- GaS2 (space group P-4m2): r2SCAN+rVV10 ρ_calc 3.27 g/cm3, ΔE vs. competing phases 298 meV/atom, E_coh 3.44 eV/atom, electronic density of states at the Fermi level N(E_F) 0.39 per eV per atom
- BrF5 (space group #14): r2SCAN+rVV10 ρ_calc 3.50 g/cm3, ΔE vs. competing phases -114 meV/atom, E_coh 2.02 eV/atom; vs experiment: BrF5 (solid): density 3.09 g/cm³ (212 K, solid at melting point)
- MgPdInSb3 (space group #156): r2SCAN+rVV10 ρ_calc 6.32 g/cm3, ΔE vs. competing phases 23 meV/atom, E_coh 3.25 eV/atom, electronic density of states at the Fermi level N(E_F) 0.26 per eV per atom
- Y2Cu5Bi (space group R-3m): DFT (r2SCAN) ρ_calc 7.68 g/cm3, ΔE vs. competing phases 62 meV/atom, E_coh 4.11 eV/atom, electronic density of states at the Fermi level N(E_F) 0.40 per eV per atom
- Fe3Ni3Sb4 (space group #2): r2SCAN+rVV10 ρ_calc 8.85 g/cm3, ΔE vs. competing phases 172 meV/atom, E_coh 4.07 eV/atom, electronic density of states at the Fermi level N(E_F) 0.52 per eV per atom
- YGa3Ge (space group #12): DFT (r2SCAN) ρ_calc 5.98 g/cm3, ΔE vs. competing phases 29 meV/atom, E_coh 3.75 eV/atom, electronic density of states at the Fermi level N(E_F) 0.26 per eV per atom
- FeTiAsSe2 (space group P63/mmc): r2SCAN+rVV10 ρ_calc 5.74 g/cm3, ΔE vs. competing phases 314 meV/atom, E_coh 4.18 eV/atom, electronic density of states at the Fermi level N(E_F) 0.32 per eV per atom
- FeO(OH) (space group #26): r2SCAN+U+rVV10 ρ_calc 3.97 g/cm3; vs experiment: FeO(OH) (goethite, Pnma): density 4.2 g/cm³ (specific gravity of mineral)
- V4CrRh (space group P42/mmc): DFT (r2SCAN) ρ_calc 7.53 g/cm3, ΔE vs. competing phases 65 meV/atom, E_coh 4.79 eV/atom, electronic density of states at the Fermi level N(E_F) 0.80 per eV per atom
- Ta2MoC2 (space group #139): DFT (r2SCAN) ρ_calc 13.23 g/cm3, ΔE vs. competing phases 11 meV/atom, E_coh 7.91 eV/atom, electronic density of states at the Fermi level N(E_F) 0.33 per eV per atom
- Ge2MoO7 (space group P21/c): r2SCAN+rVV10 ρ_calc 5.71 g/cm3, ΔE vs. competing phases 39 meV/atom, E_coh 5.35 eV/atom
- RuOs2O6 (space group #136): DFT (r2SCAN) ρ_calc 10.08 g/cm3, ΔE vs. competing phases -4 meV/atom, E_coh 5.52 eV/atom, electronic density of states at the Fermi level N(E_F) 0.38 per eV per atom
- MnZrGeN3 (space group #7): DFT (r2SCAN) ρ_calc 6.00 g/cm3, ΔE vs. competing phases 109 meV/atom, E_coh 5.37 eV/atom, electronic density of states at the Fermi level N(E_F) 0.11 per eV per atom
- Cu4AuPO4 (space group #2): r2SCAN+rVV10 ρ_calc 7.73 g/cm3, ΔE vs. competing phases 35 meV/atom, E_coh 4.62 eV/atom, electronic density of states at the Fermi level N(E_F) 0.11 per eV per atom
- fluorite-type CoSi2: DFT (r2SCAN) ρ_calc 5.09 g/cm3, ΔE vs. competing phases -82 meV/atom, E_coh 5.09 eV/atom, electronic density of states at the Fermi level N(E_F) 0.32 per eV per atom; vs experiment: density 4.92 g/cm³ (CaF2 type), cohesive energy 341.1 kcal/mol (latent heat of sublimation)
- CuBiSb2 (space group #129): r2SCAN+rVV10 ρ_calc 8.17 g/cm3, ΔE vs. competing phases 133 meV/atom, E_coh 2.94 eV/atom, electronic density of states at the Fermi level N(E_F) 0.35 per eV per atom
- WCoBe (space group #63): DFT (r2SCAN) ρ_calc 12.39 g/cm3, E_coh 5.63 eV/atom, electronic density of states at the Fermi level N(E_F) 0.65 per eV per atom
- GaSn2Sb (space group #113): r2SCAN+rVV10 ρ_calc 5.63 g/cm3, ΔE vs. competing phases 21 meV/atom, E_coh 3.27 eV/atom, electronic density of states at the Fermi level N(E_F) 0.02 per eV per atom
- BaGeO2(SO4) (space group #2): DFT (r2SCAN) ρ_calc 4.24 g/cm3, ΔE vs. competing phases 79 meV/atom, E_coh 5.04 eV/atom
- TiFeRu2 (space group #225): DFT (r2SCAN) ρ_calc 9.21 g/cm3, ΔE vs. competing phases 43 meV/atom, E_coh 5.86 eV/atom, electronic density of states at the Fermi level N(E_F) 0.80 per eV per atom
- Au2SbSe3 (space group #12), no spin: r2SCAN+rVV10 ρ_calc 8.29 g/cm3, E_coh 3.19 eV/atom
- Ta7C (space group #12): DFT (r2SCAN) ρ_calc 16.08 g/cm3, ΔE vs. competing phases 38 meV/atom, E_coh 8.14 eV/atom, electronic density of states at the Fermi level N(E_F) 0.87 per eV per atom
- CoNbF6 (space group #2): r2SCAN+U ρ_calc 3.99 g/cm3, ΔE vs. competing phases 39 meV/atom
- CaCu4O3 (space group #7): DFT (r2SCAN) ρ_calc 6.22 g/cm3, ΔE vs. competing phases 58 meV/atom, E_coh 4.42 eV/atom, electronic density of states at the Fermi level N(E_F) 0.15 per eV per atom